DFT results

We ran optB88-vdW on the (010) facet of orthorhombic Rh2Ta (space group Cmmm, no. 65) (d_slab = 17.9 Å) and found that its electronic density of states near the Fermi level (within about 0.2 eV) is 0.591 states/eV per atom. When the (100) facet of tetragonal NbScSi (space group I4/mmm, no. 139) (d_slab = 5.7 Å) is calculated with DFT-r2SCAN, the electronic density of states near the Fermi level (within about 0.2 eV) is 0.816 states/eV per atom. We ran DFT-PBEsol on the (001) surface of Ba3Ag2Sn2 (space group C2/m) (7.8 Å film) and found that its electronic density of states near the Fermi level (within about 0.2 eV) is 0.908 states/eV per atom. We ran DFT-PBEsol on the (100) surface of MnAu3 (space group I4/mmm) (8.0 Å film) (remark: doubtful) and found that its electronic density of states near the Fermi level (within about 0.2 eV) is 0.555 states/eV per atom. We ran DFT-HSE06 on the (10-11) surface of AlB2-type VB2 (space group P6/mmm) (7.8 Å film) and found that its electronic density of states near the Fermi level (within about 0.2 eV) is 0.176 states/eV per atom. We ran DFT-PBEsol on monoclinic GeNiV (space group P2_1/m, no. 11) and found that its electronic density of states near the Fermi level (within about 0.2 eV) is 0.594 states/eV per atom. We ran r²SCAN+SOC on the (100) facet of tetragonal GeLaPRu2 (space group I4mm, no. 107) (d_slab = 4.1 Å) (remark: doubtful) and found that its electronic density of states near the Fermi level (within about 0.2 eV) is 0.790 states/eV per atom. We ran DFT-r2SCAN on the (0001) facet of rhombohedral Ag2Pt3 (space group R-3m, no. 166) (d_slab = 11.7 Å) and found that its electronic density of states near the Fermi level (within about 0.2 eV) is 0.433 states/eV per atom. When the (001) facet of orthorhombic Ag2In (space group Cmcm, no. 63) (d_slab = 7.2 Å) is calculated with r²SCAN+SOC (remark: doubtful), the electronic density of states near the Fermi level (within about 0.2 eV) is 0.470 states/eV per atom. When orthorhombic MgNi5 (space group Cmmm, no. 65) is calculated with DFT-r2SCAN, the electronic density of states near the Fermi level (within about 0.2 eV) is 0.910 states/eV per atom, the electron spin polarization in an energy window around E_F is -62.86 % and the maximum atom-resolved spin moment is 0.655 μ_B. When cubic NiSi2 (space group Fm-3m, no. 225) is calculated with optPBE-vdW, the electronic density of states near the Fermi level (within about 0.2 eV) is 0.292 states/eV per atom and the average band velocity magnitude at E_F is 6.803 10⁵ m/s. We ran DFT (LDA) on the (001) surface of K2NbCl2Br4 (space group C2/m) (17.7 Å film) and found that its electronic density of states near the Fermi level (within about 0.2 eV) is 1.090 states/eV per atom. We ran mBEEF on a film with its surfaces parallel to the (10-10) planes of AlMgY (~9 Å thick, outermost Y replaced by La) (remark: doubtful) and found that its electronic density of states near the Fermi level (within about 0.2 eV) is 0.752 states/eV per atom. We ran DFT-HSE06 on the (100) facet of monoclinic RuZr5 (space group C2/m, no. 12) (d_slab = 15.4 Å) and found that its electronic density of states near the Fermi level (within about 0.2 eV) is 0.944 states/eV per atom. When the (100) facet of tetragonal GeMgV (space group P4/nmm, no. 129) (d_slab = 7.6 Å) is calculated with DFT-r2SCAN, the electronic density of states near the Fermi level (within about 0.2 eV) is 0.481 states/eV per atom. When tetragonal Al3Co2Ru (space group P4/mmm, no. 123) is calculated with DFT-HSE06, the electronic density of states near the Fermi level (within about 0.2 eV) is 0.236 states/eV per atom.